Simulation summary

HSE06 ΔSCF run on amorphous HfO2 on amorphous InGaZn4O7, Hf atom (bonded to 6 O at 1.95 to 2.43 Å; 5.9 Å into the amorphous HfO2 from the interface) in a stack (remark: atoms' shifts narrowly missed their lab check; one small model of the interface; the frozen core made Hf's shifts 21% too large in test molecules) finished: Hf 4f chemical shift from the average binding energy in the bulk-like region of the amorphous HfO2 = 0.29 eV
HSE06 ΔSCF on r2SCAN geometries run on non-crystalline In–Ga–Zn oxide with [In]:[Ga]:[Zn] = 1:3:2, Ga atom (neighbours O at 1.89, 1.97, 1.97 and 2.06 Å; H at 1.64 Å; nearest metal Ga at 3.02 Å; 1.64 Å from the defect) at interstitial H (charge -1; as H on metal; nearest metals Ga at 1.6 Å, Zn at 1.8 Å, Ga at 3.0 Å, Ga at 3.3 Å and Zn at 3.4 Å) (remark: not checked against measurements; a learned potential made the glass; usually not the lowest form at this charge; without the cell's charged background, about 0.2 eV higher per unit of positive charge) finished: Ga 2p core-level binding energy shift relative to the Ga average in the defect-free film = -0.23 eV
r2SCAN ΔSCF run on wurtzite AlN [P63mc], B on Al's site next to Si on Al's site, charge +1, atom: N with 1 Si at 1.72 Å and 2 Al at 1.88 to 1.89 Å, 1.7 Å from the defect (remark: such values missed their lab check) finished: N 1s core-level shift relative to the perfect crystal = 0.07 eV, initial-state N 1s binding-energy shift with respect to the pristine crystal = 0.25 eV, final-state contribution to the N 1s core-level shift relative to the perfect crystal = -0.18 eV
HSE06 on r2SCAN geometries run on non-crystalline In–Ga–Zn oxide with [In]:[Ga]:[Zn] = 5:1:6, O atom (bonded to 3 In at 2.07 to 2.20 Å), non-defective cell, melt-quench realization 2 (remark: such values missed their lab check; a learned potential made the glass; the sign means little, as η is near 1) finished: oxygen-17 quadrupolar coupling C_Q = -3.18 MHz
RPBE on rescaled PBEsol geometries run on cobalt monoaluminide (CoAl) [Pm-3m, #221], unsupported 0.8-nm-thick nanosheet with (110) faces, made, slab of 4 atomic layers, ordered Cl adlayer (8.9 atoms/nm²) on the top surface (remark: this method missed its lab check on elements' work functions) finished: WF (avg. of top and bottom faces) = 4.83 eV
transition-state theory on rev-vdW-DF2//r2SCAN+rVV10 run on amorphous SiO2 with 4.1 OH per nm², reaction O-H* + HfCl4 → O-HfCl3* + HCl at a full inhibitor layer of trimethoxy(propyl)silane (bound by Si(nPr)(OMe)3 + H* → SiC5H13O2* + CH4O; 2.8 per nm²), 1.45 nm² cell, gas at 10 Pa (remark: not checked against measurements; an unconfirmed saddle; one patch of a glass that a learned potential made; the slab has a lower form; with estimated vibrations) finished: Arrhenius activation energy of the surface reaction starting from the adsorbed state at 250 °C = 1.22 eV, log10 of the first-order rate constant for reaction of the adsorbed species, in s⁻¹, at 250 °C = 1.4, log kb (base 10, backward reaction, s⁻¹) at 250 °C = 9.8, lg of the reactive collision probability at the surface at 250 °C = -10.1
RPBE//rev-vdW-DF2 run on reaction Ir(cod)Cp(g) + 26 H2O(g) → Ir(s) + 13 CO2(g) + 69/2 H2(g), cod: 1,5-cyclooctadiene (remark: this method missed its lab check, putting depositions too far uphill) finished: ΔE_elec of reaction = 10.06 eV, ΔrG at 200 °C, pi = 1 bar for every gas = -6.68 eV, ΔrG at 300 °C, pi = 1 bar for every gas = -8.90 eV, ΔrG at 400 °C, pi = 1 bar for every gas = -11.21 eV
DD-r2SCAN run on MgO [Fm-3m], Zn on Mg's site, in its lowest form at each charge (remark: not checked against measurements) finished: relaxation volume ΔV_rel of the 0 charge state = 0.9 Å³, slope of the defect formation energy versus biaxial strain in the (001) plane (tensile positive) for charge state 0 = -14 meV/%, ∂E_form/∂ε for [110] uniaxial loading with free lateral relaxation, tensile strain positive, charge 0 = -7 meV/%
r2SCAN meta-GGA run on Al3Sc [Pm-3m], Ir on Al's site (remark: not checked against measurements) finished: dissolution energy of Ir with elemental bulk Ir and Al as reference states = -1.40 eV
transition-state theory on RPBE//r2SCAN+rVV10 run on biaxially strained H-covered Si(001)-(2×1), ε = +1.5%, reaction H* + H* → H2(g) (recombinative desorption) at neighbouring atoms of two dimers in one row (Si-H and Si-H), lateral cell area of 2.44 nm² (remark: r2SCAN+rVV10 missed its lab check on barriers) finished: log10(k/s⁻¹) at 400 °C = -1.7, log10(k/s⁻¹) at 600 °C = 1.9, log10(k/s⁻¹) at 800 °C = 4.2, log10(k/s⁻¹) at 1000 °C = 5.8
HSE06 hybrid DFT run on single H trapped at an O vacancy in amorphous Ga–Zn–O with an Ga:Zn cation ratio of 1:2, 4 sites averaged, local shell Ga2Zn1 (remark: a learned potential made the glass; not checked against measurements; leaves out levels buried in the valence band; some of its traps are shallow in r2SCAN, and may ionise in a larger cell) finished: occupied Kohn–Sham defect level relative to the CBM, q = -1 = -1.37 eV
r2SCAN meta-GGA run on aluminium (Al) [Fm-3m, #225], [111] tensile test at a constant confining pressure of 8 GPa, other stresses relaxed, stress and strain measured from the hydrostatically compressed state finished: strain enthalpy at 15% tensile strain = 130.5 meV/atom, strain enthalpy at 17.5% tensile strain = 168.3 meV/atom
RPBE on r2SCAN geometries run on ZrN [Fm-3m], Al migration by the vacancy mechanism, on Zr's site, paired with a vacancy of Zr (remark: not checked against measurements) finished: solute–vacancy binding energy (positive = attractive) = 0.26 eV
HSE06-D3//r2SCAN+rVV10 run on EtCOOH adsorbed on amorphous Si2N2O with 1.7 NH2, 3.4 OH and 3.4 NH per nm², molecular adsorption, coverage 0.85 nm⁻² (remark: not checked against measurements; one small patch, and a learned potential made the glass; the surface is metastable, as it has a lower form) finished: adsorption energy (negative if bound) = -0.98 eV
DFT (PBEsol) run on ruthenium monoaluminide (RuAl) [Pm-3m, #221], surface step running in the [011] direction on the (100) facet with aluminum termination, unreconstructed, one layer high, from the vicinal (6 -1 1) surface with terraces 12.6 Å wide, third lowest-energy edge termination in PBEsol at midway chemical potentials, whose least coordinated atom is Al with 7 neighbours, with 1 fewer Al atom per period than the crystal and its terraces would have (remark: such dipoles came out smaller than the few measured ones) finished: step-edge dipole p_step per unit cell along the step (positive if the work function drops) = -0.898 D
ωB97M-V//ωB97X-D3(BJ) run on gas-phase dissociation Si(NMe2)3(OMe)⁺ → Si(NMe2)3⁺ + OCH3 (remark: not checked against measurements) finished: E_diss at 0 K = 2.71 eV